## Hf2ZrSe6 (P-3m1), neutral selenium vacancy (VSe) (site 1 of 3), 36-atom simulation cell
LDA results
remark: doubtful: the moment doesn't fit the electron count, so bands are partly filled on this k-mesh
M_tot per cell: 1.203 μB
maximum local spin moment: 0.103 μB

## NbWSe2Te2 (P-6m2), Sb substituting for Te, 12.5% Sb
vdW-DF results
electronic density of states near the Fermi level (within about 0.4 eV): 0.414 states/eV per atom

## NiAs2, (001) film, ~9 Å thick, outermost Ni replaced by Pd
PBEsol results
electronic density of states near the Fermi level (within about 0.2 eV): 0.503 states/eV per atom

## BaCuZnAs2 (I-4m2), Hf substituting for Ba, 1 in 5
PBE results
a-axis length: 4.047 Å
cell length c: 13.82 Å
avg. dopant–NN distance (20 neighbors): 3.784 Å
relative change in volume per atom: 2.108 %

## AlBN2 (P3m1), (11-20) surface plane, 4.3 Å slab
PBEsol results
calculated band-gap energy: 1.83 eV

## hexagonal La2O2S, neutral lanthanum vacancy (VLa), 30-atom simulation cell
PBE+D3 results
calculated width of the largest electronic gap close to EF: 3.087 eV
calculated energy gap between occupied and unoccupied states: 0.000 eV

## PtCu6 (C2/m), (1 0 0) surface plane, 4.3 Å slab
PBEsol results
electronic density of states near the Fermi level (within about 0.2 eV): 0.395 states/eV per atom

## CsCl-type LaHg (Pm-3m), (110) surface, 5.5 Å film
PBE results
surface energy γ: 0.72 J m-2